According to DFT (r2SCAN), Ni2AuZn (P4/mmm, no. 123) has a nearest neighbours (Ni–Au) of 2.61 Å and a nearest neighbours (Ni–Zn) of 2.61 Å.

According to DFT (r2SCAN), YMg4Ni2 (P4_2/mnm, no. 136) has a nearest neighbours (Mg–Ni) of 2.63 Å and a nearest neighbours (Y–Ni) of 2.82 Å.

According to r2SCAN+rVV10, Fr3ZnBr5 (I4/mcm) has a nearest neighbours (Zn–Br) of 2.40 Å and a nearest neighbours (Fr–Br) of 3.62 Å.

At the DFT (r2SCAN) level, La2Pd6Ga (P-3m1, no. 164) shows a nearest neighbours (Pd–Ga) of 2.51 Å and a nearest neighbours (La–Pd) of 2.96 Å.